Calculated properties

HSE gives ordered In0.5Ga0.5S0.5Te0.25Se0.25 (P3) (remark: doubtful: it includes the strain energy of another functional's geometry) an energy relative to the P31m order of 0.168 meV/atom.